Simulation summary

* clean (010)-oriented NiSi surface (Pnma convention, b shorter than a and c), N atom (bonded to C and W, and to Si of the surface) of intact adsorbed W(NtBu)2(NMe2)2, θ = 0.44 nm⁻²: r2SCAN ΔSCF on r2SCAN+rVV10 geometries (remark: not checked against measurements; the thin slab distorts; the surface is metastable, as it has a lower form; partly dissociated, with a bond stretched by over 18%) core-level N 1s binding-energy shift (relative to N bonded to C and W in gaseous W(NtBu)2(NMe2)2, after adding the adsorbate-free surface's work function) 0.08 eV, initial-state part of the N 1s shift (relative to N bonded to C and W in gaseous W(NtBu)2(NMe2)2, after adding the adsorbate-free surface's work function) 2.22 eV, final-state (screening) part of the N 1s shift (relative to N bonded to C and W in gaseous W(NtBu)2(NMe2)2, after adding the adsorbate-free surface's work function) -2.14 eV
* rutile (titanium dioxide), tungsten replacing titanium (W<sub>Ti</sub>), charge 0, spin 1, about Cs symmetry, nucleus: Ti with 6 O at 1.99 to 2.06 Å, with the most spin: HSE (remark: not checked against measurements) C<sub>Q</sub>(⁴⁷Ti) 30.9 MHz, asymmetry parameter of the electric-field-gradient (EFG) tensor 0.22
* ZnSe (F-43m) with Li on 1.56% of the Zn sites (3.4×10²⁰ cm⁻³), periodic array of neutral dopants, at the undoped r2SCAN lattice, no spin-orbit coupling: TASK on r2SCAN geometries (remark: the same calculation in HSE06 missed its lab check) rigid-band blue shift of the absorption edge of the undoped host at the same hole density 0.172 eV, rigid-band optical mass of the undoped host at the same hole density 0.680 m₀, bare plasma frequency ω<sub>p</sub> of the pristine host under rigid-band p-type doping to the same carrier density 0.834 eV
* TiSi<sub>2</sub>O<sub>6</sub> in non-crystalline form, one Cl2 molecule: transition-state theory on PBE0-D3(BJ) on r2SCAN+rVV10 geometries (remark: not checked against measurements; a learned potential made the glass; may hold only below about 10^3 Pa; for the intact gas, which may also react with the glass; uncertain by an order of magnitude or more; a real film may be far more permeable; in some cells counted from a lower form of the glass, or a lower path may be missing) log10 permeability in mol/(m s Pa) at 25 °C (dilute-gas limit, median of 5 cells) -49.3
* first-order saddle point on the gas-phase protolysis pathway from Sn(CH<sub>3</sub>O)<sub>3</sub>Cl + CH<sub>3</sub>OH to Sn(CH<sub>3</sub>O)<sub>4</sub> + HCl, on the singlet potential energy surface: ωB97X-D3(BJ) forming H–Cl bond length 1.43 angstrom, H–Cl Mayer bond order (forming bond) 0.69
* an extra C atom in amorphous MoN, mean over cells, without zero-point energy: r²SCAN (remark: not checked against measurements; a most stable site has a host atom moved to another place, and a lower one may have been missed; a learned potential made the glass) heat of solution per atom at the most favorable site, relative to diamond 0.14 eV
* step HCl* + O* → OH* + Cl* on the (111) facet of Ni: r2SCAN+rVV10//rev-vdW-DF2 (remark: the same calculation in rev-vdW-DF2 missed its lab check; the path may rise further; only an estimate, as no saddle converged; the top lies below the separated reactants or products) E<sub>a</sub> relative to separately adsorbed reactants -0.17 eV
* β-Si3N4(0001) with 6.0 NH2 and 6.0 NH per nm², etch step (*N)2(*NH)ZrF + HF(g) + H2O(g) → (*N)2ZrF2···*NH2 + H2O(g) (HF adding across the Zr-N back bond (to *NH), with H2O as the proton's relay; Zr in place of the reacting Si atom; the site also has a dative bond to *NH), 1.50 nm² cell: rev-vdW-DF2//r2SCAN+rVV10 (remark: r2SCAN+rVV10 missed its lab check on barriers; a proton is already shared or passed in the adsorbed state) intrinsic activation barrier (referenced to the adsorbed reactants) 0.60 eV